According to r²SCAN+rVV10, bis(tert-butylimido)bis(dimethylamido)molybdenum adsorbed on bare Cu(111) (1.48 nm² cell) has a closest approach of the molecule's N to any surface Cu atom of 2.09 Å, a closest approach of the molecule's Mo to any surface Cu atom of 2.87 Å, a maximum relative elongation of the molecule's Mo–N bonds on adsorption of 5 % and an adsorbate net charge from Bader analysis of -0.11 e.